Calculated properties

BAs (space group F-43m) (in uniaxial strain normal to (111), lateral lattice held) was studied in r2SCAN meta-GGA, where its interatomic distance of the most elongated B-As neighbor pair at 15% strain in tension equals 2.426 Å, its interatomic distance of the most elongated B-As neighbor pair at 16.5% strain in tension equals 2.478 Å and its interatomic distance of the most elongated B-As neighbor pair at 18% strain in tension equals 2.545 Å.